Calculated properties

Compound; Symmetry; Case; Theory; Remark; Result
TaSi2; P6222; Ir migration by the interstitial mechanism; optB86b-vdW on r2SCAN geometries; not checked against measurements; "migration barrier Em (∥ [100]) 1.95 eV; 3D migration barrier 2.25 eV; transition-state solution energy of Ir, highest saddle, vs. elemental bulk Ir 4.48 eV"
Si; Fd-3m, #227; (111) cleavage with P replacing Si atoms at the fracture plane, P areal density 7.8 nm⁻², i.e. 1 per 2D primitive cell, uncharged cell, interlayer spacing 2.36 Å at the cut; DFT (r2SCAN); on a k-mesh that may miss the band edges; "calculated band gap at a rigid opening of 0.25 Å 0.00 eV; calculated band gap at a rigid opening of 0.33 Å 0.00 eV; calculated band gap at a rigid opening of 0.45 Å 0.00 eV; calculated band gap at a rigid opening of 0.65 Å 0.00 eV; calculated band gap at a rigid opening of 0.9 Å 0.00 eV; calculated band gap at a rigid opening of 1.4 Å 0.00 eV"